At the r2SCAN level, Si_Ru at the Σ3 (112)[11̄0] STGB in CsCl-type RuAl (substituting for Ru 1.3 Å from the boundary plane, one solute atom per 0.87 nm²) (remark: not checked against measurements; the host has moments that may be an artifact) shows an energy of the segregated solute minus that of the solute on a substitutional site in bulk RuAl of -0.74 eV. According to r2SCAN, Mn substituting for Ru at the coincidence interface of RuAl(110) with Si-terminated 3C-SiC(111) (substituting on the most compressed Ru site, one solute atom per 1.64 nm², matched at 13:20 surface cells, rotated by 16.1°, SiC strained by 0.8% and -1.3%) (remark: not checked against measurements; an idealized interface, with no sites tried inside the SiC) has an energy of the segregated solute minus that of the solute on a substitutional site in bulk RuAl of 0.22 eV.